We ran r2SCAN+rVV10 on tetragonal Ba₂La₄As₃O₂ (space group I4/mmm) and found that its bare plasma frequency ωpl is 2.55 eV, its Fermi velocity vF (rms) is 4.77 ×10⁵ m/s, its ρ0 × λ is 39.9 ×10⁻¹⁶ Ω m², its ωp,min is 0.26 eV, its Drude plasma energy (maximum over directions) is 3.11 eV and its figure of merit ρλ along the optimal transport axis is 26.8 ×10⁻¹⁶ Ω m².
When orthorhombic LiMgP (space group Pnma) is calculated with r²SCAN, the mh* (∥ b) is 0.57 mₑ, the hole effective mass along the c axis is 0.79 mₑ and the a-axis hole mass mh,a is 1.2 mₑ.
When monoclinic Sr₈AgGa₂ (space group Cm) is calculated with r²SCAN, the saturation magnetization is 0.022 T and the Fermi-level spin polarization is 35 %.
When orthorhombic Ba₄AgAuO (space group Cmcm) is calculated with r²SCAN, the mean Bader atomic volume of barium is 31.9 Å³, the mean Bader atomic volume of silver is 49.9 Å³, the mean Bader atomic volume of gold is 49.8 Å³ and the mean Bader atomic volume of oxygen is 17.2 Å³.
We ran r2SCAN+rVV10 on NaPuTe2 (space group R-3m) and found that its magnitude of ms(Pu) with SOC is 4.78 μ_B and its net spin magnetic moment including spin–orbit interaction is 4.86 μB per formula unit.
When orthorhombic ScMoB₂ (space group Amm2) is calculated with r²SCAN, the Vzz(Sc) is -0.63 ×10²¹ V/m², the (Vxx − Vyy)/Vzz at the Sc site is 0.02, the Sc quadrupolar coupling magnitude is 3.36 MHz, the highest Sc NQR frequency is 0.720 MHz, the Vzz(Mo) is -5.62 ×10²¹ V/m² and the (Vxx − Vyy)/Vzz at the Mo site is 0.00.
We ran r2SCAN+U+rVV10 on monoclinic MoICl₃ (space group Cc) and found that its resistivity × MFP, worst axis is 458 ×10⁻¹⁶ Ω m² and its spin polarization of the current is 100 %.
When rhombohedral Ac₂SF₄ (space group R3̄m) is calculated with r2SCAN shifted to the HSE06 gap, the direct absorption onset at α = 1 μm⁻¹ is 5.31 eV, the calculated absorption onset relative to the band gap is 0.02 eV, the direct absorption onset at α = 10 μm⁻¹ is 5.77 eV, the direct-transition absorption coefficient α(589 nm) is 0.00 per μm and the maximum theoretical PV efficiency for a 0.5-micrometer-thick absorber (direct absorption only) is 0.0 %.
When monoclinic CsTlHgCl₄ (space group P2₁/m) is calculated with r2SCAN+rVV10 shifted to the HSE06 gap, the direct absorption onset at α = 1 μm⁻¹ is 4.02 eV, the calculated absorption onset relative to the band gap is 0.16 eV, the direct absorption onset at α = 10 μm⁻¹ is 4.18 eV, the direct-transition absorption coefficient α(589 nm) is 0.00 per μm and the maximum theoretical PV efficiency for a 0.5-micrometer-thick absorber (direct absorption only) is 0.0 %.
When orthorhombic BiMgF₅ (space group Immm) is calculated with r²SCAN, the ΔE(VB1–VB2) is 0.48 eV.
We ran r²SCAN on monoclinic Ba₂Cu₃ZnF₁₄ (space group C2/c) and found that its DOS effective mass md* of the conduction band is 13 mₑ, its CB effective density of states at room temperature is 1.2e+21 per cm³, its energy separation to the next conduction band of the same spin is 0.00 eV, its valence band DOS mass is 19 mₑ, its 300 K effective density of valence-band states NV is 2e+21 per cm³ and its separation of the two highest valence bands in the VBM spin channel is 0.00 eV.
When tetragonal LaRhPdAl₂ (space group P4/nmm) is calculated with r²SCAN, the Vzz(La) is -0.32 ×10²¹ V/m², the (Vxx − Vyy)/Vzz at the La site is 0.00, the La quadrupolar coupling magnitude is 1.58 MHz, the highest La NQR frequency is 0.338 MHz, the Vzz(Pd) is -1.51 ×10²¹ V/m² and the (Vxx − Vyy)/Vzz at the Pd site is 0.00.
We ran r²SCAN on Nb2NiCu (space group P4/mmm) and found that its hyperbolic bandwidth is 0.00 eV and its average interband ε₂ between 800 and 2500 nm is 41.
We ran r²SCAN on Mg2Ag3In (space group C2/c) and found that its In quadrupolar coupling magnitude is 54.1 MHz and its highest In NQR frequency is 8.44 MHz.
We ran r2SCAN+rVV10 on tetragonal BiThNSe₂ (space group P4/nmm) and found that its number of electrons in occupied 5f states per Th atom is 0.7, its mean energy of the filled thorium 5f states measured from the valence band edge is -1.34 eV, its number of electrons in occupied 2p states per N atom is 3.8, its mean energy of the filled nitrogen 2p states measured from the valence band edge is -1.66 eV, its number of electrons in occupied 4p states per Se atom is 4.6 and its mean energy of the filled selenium 4p states measured from the valence band edge is -2.39 eV.
When monoclinic La₂YIn₃Te₆ (space group C2/m) is calculated with r2SCAN+rVV10, the formation energy from the elements is -1.19 eV atom⁻¹.